At the PBE+D3(BJ) level, ordered CuGa₀.₅Al₀.₅Te₂ (I-4) (uniaxial strain ∥ [100]: +1.2%) shows a hole conductivity effective mass (directional harmonic mean) of 0.121 m_0.
According to GLLB-SC, CdZn₂S₂Se (Imm2) (lattice fixed to that of MgZn₂S₂Se) has a hole conductivity effective mass (directional harmonic mean) of 0.421 m_0.
According to PBE+D3(BJ), matlockite-type BiOCl has a hole conductivity effective mass (directional harmonic mean) of 1.139 m_0.
According to r²SCAN, SiGe5N8 (Pm) (+1.6% biaxial strain in the (001) plane) (remark: doubtful) has a hole conductivity effective mass (directional harmonic mean) of 1.583 m_0.
At the r²SCAN level, In₂Ga₂Al₃Sb₇ (I-4m2) shows a hole conductivity effective mass (directional harmonic mean) of 0.116 m_0.
According to r²SCAN, KLaHfO₄ (P4/nmm) (lattice fixed to that of KLaTiO₄) (remark: doubtful) has a hole conductivity effective mass (directional harmonic mean) of 4.780 m_0.
According to PW91, TaSbO₅ (I4mm) (remark: doubtful) has a hole conductivity effective mass (directional harmonic mean) of 1.534 m_0.
At the LDA level, Ga₂Al₂SiO₈ (Cm) ((001) biaxial strain, ε = +1.5%) shows a hole conductivity effective mass (directional harmonic mean) of 3.453 m_0.